Task: estimate the B3LYP-D4/C-PCM with no outer waters result for [Zn(C3H4N2)2(OH)(H2O)2]+ in aqueous media (trigonal bipyramidal, singlet, ligand bound by 2 ring N, protonated at ring N ×2; ligand, in any protonation state: pyrazole).
Answer: shortest bond length from Zn to the ligand's ring N 2.039 Å, longest bond length from Zn to the ligand's ring N 2.047 Å, r(Zn-OH) 1.913 Å, min. Zn–water bond length 2.220 Å and maximum Zn–O distance to coordinated water 2.392 Å